rev-vdW-DF2 predicts that Rh(PF₃)_ads → Rh_ads + PF₃_ads on rhodium (100) (remark: this method puts whole depositions too far uphill; a ligand is bound by another atom than usual) has a reaction energy relative to isolated adsorbed species, without coadsorbate interactions of -0.12 eV. r2SCAN+rVV10//rev-vdW-DF2 predicts that Al(CH₂CHCH₂)(CH₃)(a) → Al(CH₃)(a) + CH₂CHCH₂(a) at the Al-terminated Ni₂Al₃(10-11) surface (remark: this method puts whole depositions too far uphill) has a reaction energy relative to isolated adsorbed species, without coadsorbate interactions of -0.59 eV. RPBE//rev-vdW-DF2 gives the reaction N2O* → N2* + O* on Mo(110) precovered with 4.5 N(CH3)2 per nm² (1.12 nm² cell) (remark: not checked against measurements; an adsorbed state may be short-lived; it may split as it lands) a reaction energy relative to isolated adsorbed species, without coadsorbate interactions of -3.14 eV. RPBE//r2SCAN+rVV10 gives the etch step (*Si)2SiBr2 → the surface without it + SiBr2(g) (SiBr2 leaving; once the site has reacted with 1 HBr) on (2×1) Si(100) with one hydrogen atom chemisorbed on each atom of the surface dimers (1.18 nm² supercell) (remark: r2SCAN+rVV10 missed its lab check on desorption) an energy change on reaction to the separated products of 1.76 eV. r2SCAN on r2SCAN+rVV10 geometries predicts that the reaction Al-O + H2 → Al-H + H-O of one molecule with one Al-O bond in amorphous Al₂SiO₅ network (at a typical 1.74 Å bond making Al–O–Al angles of 100° and 129°, target Al bonded to 4 O, leaving O to 3 Al) (remark: the same calculation in r2SCAN+rVV10 missed its lab check on reaction energies; a learned potential made the glass; other bonds change too; the search is unsure in glasses with a metal; the attacked bond doesn't fully break) has a ΔrE relative to the infinitely separated molecule and glass, negative if exoergic of 2.35 eV. rev-vdW-DF2 gives the reaction AlH(hfac)* → Al(hfac)* + H* on Al/Cu-terminated θ-CuAl2(101) (hfac: hexafluoroacetylacetonate) (remark: this method puts whole depositions too far uphill) a reaction energy relative to isolated adsorbed species, without coadsorbate interactions of 0.17 eV. r2SCAN+rVV10//rev-vdW-DF2 gives the elementary step *CH₄ → *CH₃ + *H on tetragonal-phase MoSi₂(110) with mixed Mo/Si termination (remark: not checked against measurements) a reaction energy relative to isolated adsorbed species, without coadsorbate interactions of 0.48 eV. optB88-vdW//rev-vdW-DF2 predicts that the H-transfer step from adsorbed HN(CH₃)₂ to the Pt(111) surface, HN(CH₃)₂* → N(CH₃)₂* + H* (remark: not checked against measurements) has a reaction energy relative to isolated adsorbed species, without coadsorbate interactions of 0.74 eV. RPBE//rev-vdW-DF2 gives the reaction CCCHCCC* → CCHCC* + C2* on Al/Ir-terminated IrAl(110) precovered with 15.6 Al per nm² (1.02 nm² cell) (remark: not checked against measurements; the surface itself rearranges; an adsorbed state may be short-lived) a reaction energy relative to isolated adsorbed species, without coadsorbate interactions of 0.42 eV. optB88-vdW//rev-vdW-DF2 gives the reaction NH3* → NH2* + H* on Ir(111) precovered with 2.9 PF3 per nm² (1.03 nm² cell) (remark: not checked against measurements) a reaction energy relative to isolated adsorbed species, without coadsorbate interactions of 0.43 eV. rev-vdW-DF2 predicts that the reaction HfI2* → HfI* + I* on Hf/N-terminated HfN(100) (remark: this method puts whole depositions too far uphill) has a reaction energy relative to isolated adsorbed species, without coadsorbate interactions of 0.73 eV. ωB97M-V//r2SCAN+rVV10 predicts that the ligand transfer F* + GeCl4 → Cl* + GeFCl3, which hands Cl to the added Al atom (originally bonded to 5 F) on α-AlF₃ (01-12) surface with one additional AlF₃ unit on it (surface unit cell of 1.92 nm²) (remark: not checked against measurements; the product has a lower form) has a ΔEr from isolated reactants to desorbed products of 0.76 eV and a desorption energy of the volatile product of 0.54 eV. r2SCAN+rVV10//rev-vdW-DF2 gives the reaction Al(CH₃CH(CH₂)CH₃)3F* → Al(CH₃CH(CH₂)CH₃)2F* + CH₃CH(CH₂)CH₃* on Al-terminated D023-ZrAl₃(110) (remark: this method puts whole depositions too far uphill) a reaction energy relative to isolated adsorbed species, without coadsorbate interactions of -0.35 eV. optB88-vdW//rev-vdW-DF2 gives HF* → F* + H* on Al-terminated Al₃Ti(110) with 15.0 F/nm² preadsorbed (1.4 nm² surface supercell) (remark: not checked against measurements; the surface itself rearranges; the layer rearranges into a lower form than its reference; the layer rearranges into a higher form than its reference, and a lower one may exist; an adsorbed state may be short-lived; the layer has a lower arrangement that the search missed; may include a further rebuilding of the surface) a reaction energy relative to isolated adsorbed species, without coadsorbate interactions of -1.74 eV. HSE06-D3(BJ)//r2SCAN+rVV10 predicts that the etch step *NH + HCl(g) → Cl (on 1 Si) + *NH-H (HCl splitting its H-Cl bond; once the site has reacted with 1 HCl) on clean (10-10) face of beta-Si₃N₄ (1.32 nm² supercell) (remark: not checked against measurements; other bonds change too) has an energy change on forming the product from the separated reactants of -4.18 eV. RPBE//rev-vdW-DF2 predicts that splitting of chemisorbed MoBr₂ into adsorbed MoBr and a bromine adatom on Si-terminated Mo₅Si₃(110) (remark: this method puts whole depositions too far uphill) has a reaction energy relative to isolated adsorbed species, without coadsorbate interactions of 0.39 eV. RPBE//rev-vdW-DF2 gives the reaction Ru(acac)2(CO)2* + H* → Ru(acac)(CO)2* + Hacac* on Ru/Si-terminated CsCl-type RuSi(110) (Hacac: acetylacetone (enol), acac: acetylacetonate) (remark: this method puts whole depositions too far uphill) a reaction energy relative to isolated adsorbed species, without coadsorbate interactions of -1.25 eV. RPBE//rev-vdW-DF2 gives the SiH₂CH₃–H bond-breaking step SiH₃CH₃* → SiH₂CH₃* + H* on Si-terminated CoSi₂(111) with 6.3 CH₂CHCH₂ nm⁻² preadsorbed (1.12 nm² surface supercell) (remark: not checked against measurements; the surface itself rearranges; the layer rearranges into a higher form than its reference, and a lower one may exist; the search may have missed a lower arrangement of the layer) a reaction energy relative to isolated adsorbed species, without coadsorbate interactions of 1.11 eV. rev-vdW-DF2//r2SCAN+rVV10 predicts that the etch step *AlBr + HBr(g) → *AlBr-Br + H (on 1 N), where Br is shared with Al (HBr splitting its H-Br bond; once the site has reacted with 1 HBr) on adsorbate-free AlN(10-10) (0.93 nm² supercell) (remark: not checked against measurements; other bonds change too; the product isn't quite the equation's) has an energy change on forming the product from the separated reactants of -2.91 eV. HSE06-D3(BJ)//r2SCAN+rVV10 gives the etch step (*Ge)SiBr3 → *GeBr + SiBr2(g) (SiBr2 leaving) on Ge(111), with one H on each top Ge atom (1.25 nm² cell) (remark: r2SCAN+rVV10 missed its lab check on desorption) an energy change on reaction to the separated products of 2.24 eV and a desorption energy E_des of the volatile product of 0.72 eV. r2SCAN+rVV10//rev-vdW-DF2 predicts that CH₃CH₂I(ads) → C₂H₅(ads) + I(ads) on Me-amd-precovered (3.1 nm⁻²) Ru(0001) (1.59 nm² cell, Me-amd: N,N'-dimethylacetamidinate) (remark: not checked against measurements) has a reaction energy relative to isolated adsorbed species, without coadsorbate interactions of -1.39 eV. RPBE//rev-vdW-DF2 gives the surface reaction cyclo[C(CH₂CH₃)(SiI₂)CHCHCHCH]* -> cyclo[C(CH₂CH₃)(SiI)CHCHCHCH]* + I* on mixed Ni–Si-terminated NiSi(010) (cell setting with b < a < c) (remark: not checked against measurements; may include a sideways shift of the top layer, which this method favours) a reaction energy relative to isolated adsorbed species, without coadsorbate interactions of -0.32 eV. RPBE//rev-vdW-DF2 gives the reaction Sc(CH3NC(CH3)NCH2)Cp2* → ScCp2* + CH3NC(CH3)NCH2* on Sc/Si-terminated ScSi(010) (axes c < a < b) (remark: this method puts whole depositions too far uphill; an adsorbate's ring lies on the surface, and has nearly left its metal) a reaction energy relative to isolated adsorbed species, without coadsorbate interactions of -0.08 eV. r2SCAN+rVV10//rev-vdW-DF2 predicts that the reaction AlHF2* → AlHF* + F* on Al-terminated NiAl(100) (remark: this method puts whole depositions too far uphill) has a reaction energy relative to isolated adsorbed species, without coadsorbate interactions of 0.00 eV.